Calculated properties

compound, symmetry, method, result
NaMg3(HAsO4)2(AsO4), "C2/c, monoclinic", DFT (r2SCAN), shear modulus 50.3 GPa; Young's modulus 129 GPa; Poisson ratio 0.28; density 3.72 g/cm³; hydrostatic bulk modulus 98.0 GPa; universal anisotropy index 0.36
BaLaAuSi3, "Fmmm, orthorhombic", DFT (r2SCAN), colour CIELAB (L*) 74; colour CIELAB (a*) -2; colour CIELAB (b*) 4; colour CIELAB (C*) 4